Simulation summary

formula & system & functional & remark & O 1s BE (vs. E_vac of the adsorbate-free surface, one-point calibration to experiment) [eV] & O 1s chemical shift referenced to the substrate's own O 1s line [eV] \\
\hline
hydroxylated α-cristobalite SiO2(101) (single silanols, 4.9 OH/nm²) & O atom (in C12H21O5Ti; bonded to 2 O) of the adsorbed product of the step O-Ti(C5Me5)(OMe)2* + O3 → O-Ti(OMe)2(C5Me5O3)* (earlier: Ti(C5Me5)(OMe)3 binds at O-H and loses OMe as MeOH), coverage 0.61 per nm² & HSE06 ΔSCF on r²SCAN+rVV10 geometries & its lab check passed, but had no case like this; the product may have lower forms; less sure, as electrons probably drifted into a level that the hole pulls down & 540.33 & 2.38 \\